{"compound": "Al(C2H5)3* on acac-precovered Al3Sc(111) (mixed Al–Sc termination, 2.5 acac ligands/nm²)", "system": "2.03 nm² cell, acac: acetylacetonate", "method": "rev-vdW-DF2", "remark": "this method missed its lab check on clean surfaces; the clean surface's cell may differ in width", "ΔE_ads relative to the clean surface (positive = weaker adsorption) [eV]": 0.19}
{"compound": "I adatom on Rh(111) at an hfac precoverage of 1.3×10¹⁴ cm⁻²", "system": "1.57 nm² cell, hfac: hexafluoroacetylacetonate", "method": "optB88-vdW//rev-vdW-DF2", "remark": "the same calculation in rev-vdW-DF2 missed its lab check on clean surfaces; the clean surface's cell may differ in width", "ΔE_ads relative to the clean surface (positive = weaker adsorption) [eV]": -0.11}
{"compound": "CH3CH2OH(ads) on Mo(110) precovered with cyclopentadienyl (Cp) groups at 2.3 per nm²", "system": "slab area 1.75 × 10⁻¹⁴ cm² per cell", "method": "optB88-vdW//rev-vdW-DF2", "remark": "the same calculation in rev-vdW-DF2 missed its lab check on clean surfaces; the clean surface's cell may differ in width", "ΔE_ads relative to the clean surface (positive = weaker adsorption) [eV]": 0.08}
{"compound": "SiH2Cl2 adsorbate on Si-terminated Mo3Si(110) bearing 5.9 I atoms nm⁻²", "system": "slab area 1.35 × 10⁻¹⁴ cm² per cell", "method": "RPBE//rev-vdW-DF2", "remark": "the same calculation in rev-vdW-DF2 missed its lab check on clean surfaces; an adsorbed state may be short-lived; it binds differently on the clean surface", "ΔE_ads relative to the clean surface (positive = weaker adsorption) [eV]": 0.91}
{"compound": "SiH3SiH2SiH2 adsorbed on Si-terminated C54-TiSi2(111) precovered with 1.7 C6H6 per nm²", "system": "1.82 nm² cell", "method": "r2SCAN+rVV10//rev-vdW-DF2", "remark": "the same calculation in rev-vdW-DF2 missed its lab check on clean surfaces; an adsorbed state may be short-lived; the clean surface's cell may differ in width", "ΔE_ads relative to the clean surface (positive = weaker adsorption) [eV]": -0.14}
{"compound": "CH2OH adsorbed on Ru(10-15) precovered with 1.2 dmpd per nm²", "system": "1.69 nm² cell, dmpd: 2,4-dimethylpentadienyl", "method": "r2SCAN+rVV10//rev-vdW-DF2", "remark": "the same calculation in rev-vdW-DF2 missed its lab check on clean surfaces; the clean surface's cell may differ in width", "ΔE_ads relative to the clean surface (positive = weaker adsorption) [eV]": 0.24}
{"compound": "additional H atom adsorbed on the Al-terminated (100) surface of RuAl carrying 16.1 preadsorbed H per nm²", "system": "slab area 1.61 × 10⁻¹⁴ cm² per cell", "method": "RPBE//rev-vdW-DF2", "remark": "the same calculation in rev-vdW-DF2 missed its lab check on clean surfaces; the layer rearranges into a higher form than its reference, and a lower one may exist; the clean surface's cell may differ in width", "ΔE_ads relative to the clean surface (positive = weaker adsorption) [eV]": 0.00}
{"compound": "MoI4 on Si-terminated tetragonal MoSi2(112) with 4.0 N(CH3)2 nm⁻² preadsorbed", "system": "slab area 1.24 × 10⁻¹⁴ cm² per cell", "method": "optB88-vdW//rev-vdW-DF2", "remark": "the same calculation in rev-vdW-DF2 missed its lab check on clean surfaces; it may split as it lands; an adsorbed state may be short-lived; it binds differently on the clean surface", "ΔE_ads relative to the clean surface (positive = weaker adsorption) [eV]": 2.57}
{"compound": "CH3CH2O adsorbed on Ir(111) precovered with 2.5 Me-amd per nm²", "system": "1.61 nm² cell, Me-amd: N,N'-dimethylacetamidinate", "method": "RPBE//rev-vdW-DF2", "remark": "the same calculation in rev-vdW-DF2 missed its lab check on clean surfaces; the clean surface's cell may differ in width", "ΔE_ads relative to the clean surface (positive = weaker adsorption) [eV]": 0.18}
{"compound": "Ni(CH2CHCH2)Cp adsorbed on Al/Ni-terminated NiAl(110) precovered with 12.8 Al per nm²", "system": "slab area 0.94 × 10⁻¹⁴ cm² per cell", "method": "rev-vdW-DF2", "remark": "this method missed its lab check on clean surfaces; it binds differently on the clean surface", "ΔE_ads relative to the clean surface (positive = weaker adsorption) [eV]": -1.35}
{"compound": "Ni(CH2CHCH2)Cp adsorbed on Ni/Si-terminated NiSi(111) precovered with 4.3 I per nm²", "system": "slab area 1.16 × 10⁻¹⁴ cm² per cell", "method": "r2SCAN+rVV10//rev-vdW-DF2", "remark": "the same calculation in rev-vdW-DF2 missed its lab check on clean surfaces; it binds differently on the clean surface", "ΔE_ads relative to the clean surface (positive = weaker adsorption) [eV]": 1.16}
{"compound": "SiH3SiH2SiH2 adsorbate on Si-terminated NbSi2(10-12) bearing 5.2 I atoms nm⁻²", "system": "slab area 1.53 × 10⁻¹⁴ cm² per cell", "method": "r2SCAN+rVV10//rev-vdW-DF2", "remark": "the same calculation in rev-vdW-DF2 missed its lab check on clean surfaces; the layer rearranges into a higher form than its reference, and a lower one may exist; an adsorbed state may be short-lived", "ΔE_ads relative to the clean surface (positive = weaker adsorption) [eV]": 1.02}
{"compound": "TaCl5 on Al-terminated Al3Ta(110) with 7.2 preadsorbed CH3 per nm²", "system": "slab area 1.4 × 10⁻¹⁴ cm² per cell", "method": "optB88-vdW//rev-vdW-DF2", "remark": "the same calculation in rev-vdW-DF2 missed its lab check on clean surfaces; an adsorbed state may be short-lived; the layer has a lower arrangement that the search missed; it binds differently on the clean surface", "ΔE_ads relative to the clean surface (positive = weaker adsorption) [eV]": 1.70}
{"compound": "atomic H adsorbed on Al-terminated θ-CuAl2(001) precovered with 13.7 H per nm²", "system": "slab area 1.83 × 10⁻¹⁴ cm² per cell", "method": "optB88-vdW//rev-vdW-DF2", "remark": "the same calculation in rev-vdW-DF2 missed its lab check on clean surfaces; the surface itself rearranges; may include a further rebuilding of the surface; the clean surface's cell may differ in width", "ΔE_ads relative to the clean surface (positive = weaker adsorption) [eV]": -0.01}
{"compound": "SiH3SiH2 adsorbed on Si-terminated TaSi2(10-12) precovered with 6.5 I per nm²", "system": "1.53 nm² cell", "method": "optB88-vdW//rev-vdW-DF2", "remark": "the same calculation in rev-vdW-DF2 missed its lab check on clean surfaces; the surface itself rearranges; an adsorbed state may be short-lived; the search may have missed a lower arrangement of the layer; the clean surface was searched harder than the layer", "ΔE_ads relative to the clean surface (positive = weaker adsorption) [eV]": 1.75}